r2SCAN+rVV10 predicts that CsMgI3 (P63/mmc) has a gap slope with pressure of -74.5 meV/GPa, a calculated gap slope with log volume of 1.13 eV, a calculated least direct gap slope with log volume of 0.85 eV and a hydrostatic bulk modulus of 15.2 GPa.

DFT-r2SCAN predicts that Mg6Rh2Pd (P-3m1) has a colour CIELAB (L*) of 77, a colour CIELAB (a*) of 6, a colour CIELAB (b*) of 2 and a colour CIELAB (C*) of 6.